[r²SCAN+rVV10] C18H10Br2N2O4 (#14): electron mass (along b) = 2.2 m_e